When CaZnSi3O8(111) surface (P-1) is calculated with r2SCAN meta-GGA, the surface formation energy is 1.0 J m-2.
We ran Boltzmann equation in r2SCAN+rVV10, with Hg's mass set to 112.4 on Mg2HgTe3 (Cc) (temperature: 300, grain: 20, mass of: Hg, mass: 112.4) and found that its relative weight of four-phonon processes in the scattering of heat-conducting phonons at 300 K after changing the mass of one atomic species (r2SCAN Boltzmann transport) is 27.4 %, its mean free path above which phonons carry half of the heat at 300 K (Boltzmann transport equation, r²SCAN, altered mass for one element) is 92.0 nm, its BTE-calculated LTC along the a axis at 300 K using r2SCAN with one element assigned a different mass is 1.78 W m⁻¹ K⁻¹, its b-direction κ_ph at 300 K from the Peierls–Boltzmann equation at the r²SCAN level, with one element assigned a different atomic mass is 1.53 W m⁻¹ K⁻¹, its phonon thermal conductivity in the c direction at 300 K from the BTE with r2SCAN force constants and one element assigned a different mass is 1.79 W m⁻¹ K⁻¹ and its mean LTC at 300 K and 20 nm grain size from BTE calculations with the r2SCAN meta-GGA after changing one element's atomic mass is 0.63 W m⁻¹ K⁻¹.
We ran r2SCAN+rVV10 on rock-salt HgTe (Fm-3m) and found that its crystal density is 9.87 g/cc, its E_hull (compound itself excluded from the hull) is 94 meV per atom, its E_coh is 1.69 eV/atom and its DOS at E_F is 0.60 per eV per atom. Experiment gives HgTe (F-43m) a cohesive energy of 1.6 eV per atom (298 K). Experiment gives HgTe (coloradoite, F-43m) a density of 8.09 g/cm³ (given as specific gravity of mineral).
We ran r2SCAN+rVV10 on Sc2SiTe (R-3m) and found that its calculated E_gap is 0.0 eV.
We ran r2SCAN meta-GGA on BiSc4Te3 (P6_3/mmc) and found that its crystal density is 6.14 g/cc, its E_hull (compound itself excluded from the hull) is 5 meV per atom, its E_coh is 4.37 eV/atom and its DOS at E_F is 0.54 per eV per atom.
When the (110) surface of Ba3O2Br (P21/m) is calculated with r2SCAN meta-GGA, the surface formation energy is 0.3 J m-2.
When LaIr2Ge2 (P4/nmm) is calculated with r2SCAN with the coupling to phonons, the linear specific heat coefficient at the r2SCAN level is 9.71 mJ/(mol K²).
We ran r2SCAN meta-GGA on the (110) surface of KCa2LaF8 (I4/mmm) and found that its surface formation energy is 0.5 J m-2.
When Cu2CdSnSeS3 (Cm) is calculated with r2SCAN+rVV10, the net magnetization is 0.0 μB/atom.
When AlGeTe3 (P-31m) is calculated with r2SCAN, of the electrons alone, at long wavelengths, the n_max − n_min is 0.984 and the index of refraction is 3.238.
When Sc2In4O9 (P-3c1) is calculated with r2SCAN+rVV10, the calculated E_gap is 3.0 eV.
When Hf2(CN2)N2(01-11) surface (P-3m1) is calculated with r2SCAN+rVV10, the E_vac − E_VBM is 5.8 eV.
We ran r2SCAN+rVV10 on Mg3In2Se6 (R-3m) (temperature: 300) and found that its r2SCAN-BTE orientationally averaged lattice thermal conductivity at 300 K in the isotopically pure limit is 3.27 W m⁻¹ K⁻¹, its r2SCAN BTE 4ph share of heat-carrying phonon scattering at T = 300 K is 14.5 % and its MFP below which phonons contribute 50% of κ_lat at 300 K (r²SCAN, BTE) is 27.3 nm.
When Sc2Ir6B (Fm-3m) is calculated with DFT (PBEsol), the net magnetization is 0.0 μB/atom.
When Tc2RuAl2B2 (Cmmm) is calculated with r2SCAN meta-GGA, the ΔH_f is -0.6 eV/atom.
When the (124) surface of In4AsP3 (Amm2) is calculated with r2SCAN+rVV10, the surface formation energy is 0.8 J m-2.
We ran linear response in r2SCAN on DyAgTl2 (I4/mmm) and found that its electron-phonon coupling constant is 0.48.
We ran r2SCAN meta-GGA on Li2CeN2 (P-3m1) and found that its ΔH_f is -1.1 eV/atom.
When Y2NiZnSi2 (P-6m2) (spin-orbit: if heavy) is calculated with phonons alone in r2SCAN, at 300 K, the phonon contribution to the electrical resistivity at 300 K is 71.14 μΩ cm and the electron λ_mfp (300 K, r2SCAN, any SOC correction applied) is 3.8 nm.
When BaMg2O3 (Cmc2_1) is calculated with r2SCAN meta-GGA, the net magnetization is 0.0 μB/atom.
When Hg2CdTe2S (Cmc2_1) (temperature: 300) is calculated with Boltzmann equation in the hybrid HSE06, the average κ_L at 300 K (HSE06, BTE) is 0.967 W m⁻¹ K⁻¹, the HSE06 Boltzmann-transport lattice thermal conductivity κ_l along the poorest-conducting direction at 300 K is 0.88 W m⁻¹ K⁻¹, the max-to-min anisotropy ratio of the phonon thermal conductivity at 300 K from HSE06 BTE calculations is 1.24, the HSE06-BTE average phonon linewidth normalized by frequency at 300 K is 4.81 % and the wave-like tunneling fraction of κ_L at 300 K from the Boltzmann transport equation with HSE06 is 7.65 %.
We ran r2SCAN+rVV10 on Nb2CuSi2 (C2/m) and found that its net magnetization is 0.0 μB/atom.
When TiTa6W5(100) surface (Immm) is calculated with r2SCAN meta-GGA, the surface formation energy is 2.9 J m-2.
We ran r2SCAN+D4 on germanium ditelluride (P-3m1) and found that its bulk elastic modulus is 58 GPa.